DFT results

At the optB88-vdW//rev-vdW-DF2 level, CHNH$_{2}$* dissociation to CNH$_{2}$* + H* at the (10$\bar{1}$1) surface of ruthenium (remark: the same calculation in rev-vdW-DF2 missed its lab check) shows a transition-state energy relative to the adsorbed reactant of 0.49 eV.